First-principles data

unsupported 6-cation-layer Hf<sub>0.5</sub>Zr<sub>0.5</sub>O<sub>2</sub> (001) slab cleaved from the antipolar Pbca phase, orientation given in the axes of a 10.0 × 5.2 × 5.1 Å cell, Hf planes alternating with Zr planes, 2 HF per surface, in-plane cell area 53 Å²
functional: r²SCAN on r²SCAN+rVV10 geometries
remark: not checked against measurements; the bare film is only metastable
adsorption energy per HF relative to the bare film (negative if favorable): -2.868 eV

slab model of the orthorhombic Pca21 HfO<sub>2</sub> (101) surface (free-standing, 8 cation layers), P along [001], double-sided H<sub>2</sub>O adsorption (4 per face) with 1 H⁺ removed at P+ and re-adsorbed at P−, all per 36 Å² cell
functional: r²SCAN+rVV10
remark: not checked against measurements; the bare film is only metastable
total adsorption energy E<sub>ads</sub> of H<sub>2</sub>O per cell, referenced to the clean film (negative = exothermic): -13.037 eV

slab model of the orthorhombic Pca21 ZrO<sub>2</sub> (001) surface (free-standing, 6 cation layers), P<sub>s</sub> along c, 1×2 surface mesh, O²⁻ added to and removed from the positive and negative faces respectively, 1 each per 53 Å² cell
functional: HSE06 on r²SCAN+rVV10 geometries
remark: not checked against measurements; it may have no barrier to the lower form; rough, as the bare film leaves this phase; only metastable
ΔE per added surface charge pair vs. the bare slab (ΔE < 0 is favorable): 2.891 eV